{"formula": "reaction H₂O₂ + Si(OH)₃(PH₂) → H₂O + Si(OH)₃(OPH₂) in aqueous solution", "case": "1 M undissociated species in pure water, implicit solvent only", "xc": "ωB97M-V/SMD//B3LYP-D4", "remark": "checked against only a few measurements", "Gibbs energy of reaction at 25 °C [kJ/mol]": -405.9, "electronic energy of reaction [kJ/mol]": -422.5}
{"formula": "clean buckled-dimer Ge(100)-p(2×2)", "case": "reaction SiH2Cl2 → SiH2Cl* + Cl* (dissociative adsorption), surface cell area 1.28 nm²", "xc": "r2SCAN+rVV10", "remark": "not checked against measurements", "adsorption energy before reaction (negative if bound) [eV]": -0.45, "reaction energy (from the separated reactants to the product) [eV]": -1.39, "reaction energy (from the separated reactants to the product, at the best site found) [eV]": -1.56}
{"formula": "hydroxyl-covered monoclinic HfO₂(-111) with OH densities of 2.3 nm⁻² (terminal) and 2.3 nm⁻² (bridging)", "case": "C atom (in C12H30N4W; bonded to 3 H and N; C-N 1.48 Å) of reacted W(NtBu)2(NMe2)2 (turned into C12H31N4OW (with OH from the slab, on Hf and O)), surface coverage 0.57 nm⁻²", "xc": "r2SCAN on r2SCAN+rVV10 geometries", "remark": "other products may be lower", "Bader charge of C (ground state) [e]": 0.24, "Bader charge of C (with the core hole, counting its charge) [e]": -0.84, "adsorbate's gain of Bader electrons with the core hole (which overstates the charge transfer)": 0.16}
{"formula": "splitting of chemisorbed AlI₃ into adsorbed AlI₂ and an iodine adatom on Al-terminated Ni₂Al₃(10-11)", "xc": "rev-vdW-DF2", "remark": "this method puts whole depositions too far uphill", "reaction energy (each species adsorbed separately) [eV]": -0.09}
{"formula": "beta-Ga2O3", "sg": "C2/m", "case": "Be on Ga's site next to interstitial Li, charge +1, spin 1/2, on the Ga site with 4 O at a mean 1.84 Å, about Cs symmetry, nucleus: Ga with 5 O at 1.82 to 1.99 Å and 1 Li at 2.36 Å, 2.35 Å from the atom with the most spin", "xc": "HSE06", "remark": "the isotropic part lacks core polarization", "isotropic ⁶⁹Ga hyperfine coupling a [MHz]": -89.6, "axial ⁶⁹Ga hyperfine coupling b (A∥ = a + 2b) [MHz]": 2.30}
{"formula": "amorphous SiO₂ with 4.1 OH/nm²", "case": "reaction O-H* + O-Ni(acac)* → (O)2Ni* + Hacac (later ligand exchange; following O-H* + Ni(acac)2 → O-Ni(acac)* + Hacac; the grafted Ni is bonded to one O, one OH and one Si of the surface), surface cell area 1.45 nm²", "xc": "ωB97M-V//r2SCAN+rVV10", "remark": "not checked against measurements; a structure isn't fully relaxed; one patch of a glass that a learned potential made", "reaction energy (to the separated products, at the best site found) [eV]": 2.10}
{"formula": "the second transition state in the aqueous cleavage of the Hf-O bond of Hf(OH)3-OHf(OH)3 (a cluster model of HfO2) by two HF", "case": "3 further explicit waters, etchant at 1 mol/L, its parts already together, a path on which the metal first binds the new group; at this point: Hf-F forms", "xc": "B3LYP-D4/C-PCM", "Hf-O distance (bond to the leaving group) [Å]": 2.146, "magnitude of the imaginary frequency [cm-1]": 117, "Hf-F distance (forming bond) [Å]": 2.842, "angle between the forming bond and the bond to the leaving group [degrees]": 76}
{"formula": "AlN(10-10) with coadsorbed OH and H, one on each first-layer Al and N atom, respectively", "case": "Zr atom (bonded to 4 Cl, and to 2 O of the surface) of intact adsorbed ZrCl4, surface coverage 1.08 nm⁻²", "xc": "HSE06 ΔSCF on r2SCAN+rVV10 geometries", "remark": "its lab check passed, but had no case like this; the surface is metastable, as it has a lower form; its calibration, in a metal, may not carry over; less sure for a transition metal in a compound", "core-level Zr 3d5/2 binding energy (from the vacuum level of the adsorbate-free surface, calibrated to one measured line) [eV]": 187.20}